When Sb1 Sc2 Se2 [R3̄m, #166] is calculated with r2SCAN+rVV10, the formation energy is -1.43 eV/atom.
When Al3V3O8 [R-3m] is calculated with r2SCAN, the formation energy is -2.91 eV/atom.
When CmTi₂O₆ [C2/m, #12] is calculated with r2SCAN, the formation energy is -3.21 eV/atom.
We ran r2SCAN on Hf3Nb2Sb3 [P4/nmm] and found that its formation energy is -0.48 eV/atom.
We ran r2SCAN+rVV10 on ordered Cs₀.₅Rb₀.₅SnI₂Br [Pmc2₁, #26] and found that its formation energy is -1.13 eV/atom.
We ran r2SCAN on La1 Ni8 Pr1 Ru2 [Pmmm, #47] and found that its formation energy is -0.15 eV/atom.
We ran HSE06 on CsSH (cesium hydrogen sulfide) [Pnna, #52] and found that its formation energy is -0.85 eV/atom. Experimentally, CsSH (Pm-3m) has a formation enthalpy of -263 kJ/mol (298 K).
When Au3 Cu5 Te1 [Cmcm, #63] is calculated with r2SCAN, the formation energy is -0.04 eV/atom.